Computed values

Task: estimate the HISS result for the (110) surface of Ti2V2Mn (I4/mmm) (8.5 Å film).
Answer: density of states within about 0.2 eV of the Fermi energy 0.819 states/eV per atom

Q: What does HSE06 hybrid DFT give for substitutional vanadium on the molybdenum site (site 1 of 4) in Mo7 Nb1 (P4/mmm) (substituted fraction x = 1/28)?
A: The density of states within about 0.4 eV of the Fermi energy is 0.390 states/eV per atom.

Task: estimate the DFT (PBEsol) result for Ag1 Ca1 Ge2 (P21/m) (remark: without LO-TO splitting).
Answer: highest Γ-point phonon frequency 243 cm^-1

Task: estimate the r²SCAN-L result for substitutional niobium on the tantalum site in Co2 Cu1 Ta1 (Fm-3m) (substituted fraction x = 1/8) (remark: doubtful: it includes the strain energy of another functional's geometry).
Answer: ΔE_sub 0.20 eV

Task: estimate the MACE-MPA-0 (machine-learned potential) result for Li2 O4 Pb1 Rb2 (C2/m).
Answer: GH 25.60 GPa, Young's modulus (Voigt–Reuss–Hill average) 66.77 GPa, Poisson's ratio from the Hill-averaged bulk and shear moduli 0.304, polycrystalline P-wave velocity 4.057 km/s, shear sound speed (polycrystalline) 2.151 km/s and Debye temperature ΘD from the average sound velocity 288.9 K

Q: What does PBEsol+DMFT give for substitutional nickel on the silicon site (site 4 of 6) in Co3 Ge2 Ru5 Si6 (P4mm) (16.7% Ni-doped)?
A: The long-time d-shell moment in the paramagnet (maximum over sites) is 0.407 μB and the largest instantaneous d-shell magnetic moment is 1.478 μB.

Task: estimate the r2SCAN meta-GGA result for the (101) surface of Co5BSi2 (I4/mcm) (5.8 Å film).
Answer: specific surface energy 2.15 J m-2

Task: estimate the rVV10 result for substitutional phosphorus on the sulfur site (site 4 of 6) in S6 Se2 Sn3 Zr1 (P3m1) (substituted fraction x = 1/18).
Answer: ΔE_sub 1.99 eV